DFT results

DFT (PBEsol) predicts that Pd6AuCu2Sn3 (Pmmm, no. 47) has an electronic DOS in a window of about ±0.4 eV centered on the Fermi energy of 0.433 states/eV per atom, a GH of 49.31 GPa, a VRH-averaged elastic modulus E of 134.6 GPa, a νH of 0.365, a speed of sound (longitudinal, polycrystalline) of 4.447 km s⁻¹ and a polycrystalline transverse sound velocity of 2.049 km s⁻¹. DFT (r2SCAN) gives Nb4CoPtAl6 (P-3m1, no. 164) (biaxially strained by -0.8% in the (0001) plane) an electronic DOS in a window of about ±0.4 eV centered on the Fermi energy of 0.548 states/eV per atom, an energy relative to the unstrained structure of 2.104 meV per atom and a mean in-plane stress (negative in compression) of -2.674 GPa. DFT (PBEsol) predicts that Pd12In3Sn (P4/mmm, no. 123) has an electronic DOS in a window of about ±0.4 eV centered on the Fermi energy of 0.728 states/eV per atom. r²SCAN+SOC gives ordered HfZrMo0.75W0.25Ir (P-43m, no. 215) (+3% (001) biaxial strain, out-of-plane dimension fixed) an electronic DOS in a window of about ±0.4 eV centered on the Fermi energy of 0.822 states/eV per atom, an energy relative to the unstrained structure of 42.30 meV per atom and a mean in-plane stress (negative in compression) of 11.88 GPa. LDA (VWN) gives Sc6Ru3Pd2 (Immm, no. 71) an electronic DOS in a window of about ±0.4 eV centered on the Fermi energy of 0.524 states/eV per atom. TM gives Sc3In3Sb2S4 (P-1, no. 2) an electronic DOS in a window of about ±0.4 eV centered on the Fermi energy of 0.184 states/eV per atom. DFT (PBEsol) predicts that U3Si (I4/mcm, no. 140) has an electronic DOS in a window of about ±0.4 eV centered on the Fermi energy of 2.132 states/eV per atom. HSE06+D3(BJ) gives AgSb2Br12 (P-1, no. 2) an electronic DOS in a window of about ±0.4 eV centered on the Fermi energy of 0.225 states/eV per atom. DFT (r2SCAN) gives SnGe3Si10 (R3m) (-2% biaxial strain in the (0001) plane) an electronic DOS in a window of about ±0.4 eV centered on the Fermi energy of 0.094 states/eV per atom, an energy relative to the unstrained structure of 11.29 meV per atom and a mean in-plane stress (negative in compression) of -4.110 GPa. DFT (r2SCAN) gives Sc6PAs5 (C2/m) an electronic DOS in a window of about ±0.4 eV centered on the Fermi energy of 0.118 states/eV per atom. hybrid DFT (HSE06) gives HfMn2Hg3 (P4/mmm) an electronic DOS in a window of about ±0.4 eV centered on the Fermi energy of 0.461 states/eV per atom and a maximum local spin moment of 4.609 μ_B. DFT (PBEsol) predicts that RhCo2Ni8 (C2/m, no. 12) (-2.4% (010) biaxial strain, out-of-plane dimension fixed) has an electronic DOS in a window of about ±0.4 eV centered on the Fermi energy of 1.304 states/eV per atom, a spin polarization ratio near the Fermi energy of -48.34 %, a maximum local spin moment of 1.681 μ_B and a mean in-plane stress (negative in compression) of -14.17 GPa. DFT (PBEsol) gives HfScCu2Si2 (P21/m, no. 11) (biaxially strained by +2.4% in the (100) plane) an electronic DOS in a window of about ±0.4 eV centered on the Fermi energy of 0.454 states/eV per atom, an energy relative to the unstrained structure of 15.10 meV per atom and a mean in-plane stress (negative in compression) of 6.502 GPa. TM predicts that WMo2CrC4 (Cm) has an electronic DOS in a window of about ±0.4 eV centered on the Fermi energy of 0.253 states/eV per atom. DFT (PBEsol) gives Al4Ti3C6 (R-3m, no. 166) an electronic DOS in a window of about ±0.4 eV centered on the Fermi energy of 0.172 states/eV per atom. BEEF-vdW predicts that CoGe2 (Cmce, no. 64) has an electronic DOS in a window of about ±0.4 eV centered on the Fermi energy of 0.455 states/eV per atom. hybrid DFT (HSE06) gives TaWAl10 (P312, no. 149) an electronic DOS in a window of about ±0.4 eV centered on the Fermi energy of 0.231 states/eV per atom, a GH of 99.95 GPa, a VRH-averaged elastic modulus E of 237.9 GPa, an elastic stiffness coefficient c11 of 250.1 GPa, an elastic stiffness coefficient c12 of 63.78 GPa and an elastic stiffness coefficient c13 of 61.85 GPa. HISS gives Hf3Zr2RuN6 (P3m1) an electronic DOS in a window of about ±0.4 eV centered on the Fermi energy of 0.210 states/eV per atom. DFT (r2SCAN) gives Cr4AlN3 (P63/mmc, no. 194) (in the unit cell of Ti4AlN3) an electronic DOS in a window of about ±0.4 eV centered on the Fermi energy of 0.378 states/eV per atom, a spin polarization ratio near the Fermi energy of 20.22 % and a maximum local spin moment of 2.929 μ_B. LDA (VWN) gives LiTiPtGa (P-43m) an electronic DOS in a window of about ±0.4 eV centered on the Fermi energy of 0.453 states/eV per atom. SOGGA11 gives MnPt7 (I4/mmm) an electronic DOS in a window of about ±0.4 eV centered on the Fermi energy of 1.117 states/eV per atom and a maximum local spin moment of 3.836 μ_B. DFT-LDA gives WVS2Te2 (P-6m2, no. 187) (spin-polarized, FM) an electronic DOS in a window of about ±0.4 eV centered on the Fermi energy of 0.682 states/eV per atom, a spin polarization ratio near the Fermi energy of -7.37 % and a maximum local spin moment of 0.335 μ_B. DFT (r2SCAN) gives Zr2VCo2Cu (P1, no. 1) an electronic DOS in a window of about ±0.4 eV centered on the Fermi energy of 1.007 states/eV per atom and an E − E(C2/m ordering) of -5.149 meV per atom. r²SCAN+rVV10 gives W3VS8 (P-6m2, no. 187) (in the unit cell of W3VSe8) an electronic DOS in a window of about ±0.4 eV centered on the Fermi energy of 0.111 states/eV per atom, a spin polarization ratio near the Fermi energy of 3.58 % and a maximum local spin moment of 1.144 μ_B.